Computed values

Crystal	Space group	Theory	Result
AsO4Sb	C2/c	r2SCAN with spin–orbit coupling	spin splitting of the valence band 0.00 meV; VB spin-splitting coefficient α 0.00 eV Å; conduction-band spin splitting Δc 0.00 meV; conduction band spin splitting parameter αc 0.00 eV Å
C10H10F2N6O6	P21/c	r2SCAN with spin–orbit coupling	spin splitting of the valence band 0.00 meV; VB spin-splitting coefficient α 0.00 eV Å; conduction-band spin splitting Δc 0.00 meV; conduction band spin splitting parameter αc 0.00 eV Å
H6KPbRh	F-43m	r2SCAN with spin–orbit coupling	spin splitting of the valence band 29 meV; conduction-band spin splitting Δc 0.00 meV
C11H13N3O9Zn	P-1	r2SCAN with spin–orbit coupling	spin splitting of the valence band 0.00 meV; VB spin-splitting coefficient α 0.00 eV Å; conduction-band spin splitting Δc 0.00 meV; conduction band spin splitting parameter αc 0.00 eV Å